Computed values

S substituting for W at the coincidence interface of tetragonal WSi2(110) with Si-terminated 3C-SiC(111), solute coverage 1 atom per 0.71 nm², 4:9 coincidence cell, 0.2° rotation, SiC strained -1.7% and -2.5%; RPBE (remark: not checked against measurements; an idealized interface, with no sites tried inside the SiC; the solute relaxes over 1 Å off that site); lowest segregation energy, referenced to a substitutional site in bulk WSi<sub>2</sub> (negative values favour segregation) -3.44 eV
(110)-oriented MgF<sub>2</sub> surface, reaction Mg* + F* + SiCl4(g) → MgCl* + SiFCl3(g) at a top Mg atom (originally bonded to 5 F), 1.58 nm² slab cell; RPBE//r²SCAN+rVV10 (remark: not checked against measurements; a state may be metastable); reaction energy of ligand uptake 0.65 eV
pair of neutral Mn and Cd atoms in vacuum, lowest electronic state found, interaction energy divided by the bare nuclear Coulomb repulsion; scalar-relativistic r²SCAN (remark: not checked against measurements); screening function φ(0.3 Å) 0.135; screening function φ(0.35 Å) 0.106; screening function φ(0.4 Å) 0.0842; screening function φ(0.45 Å) 0.0682; screening function φ(0.5 Å) 0.0560; screening function φ(0.6 Å) 0.0362
hydroxylated wurtzite ZnO(0001), with 5.6 bridging OH per nm², band of the bend of OH bonded to three Zn (the higher in wavenumber of 2 such; 9 modes per cell), 1.1 nm² cell; PBEsol (remark: not checked against measurements; the slab has an unscreened polarization field; rough, from few k-points); absolute IR intensity A per cell (E ∥ surface, both directions summed) 340 km/mol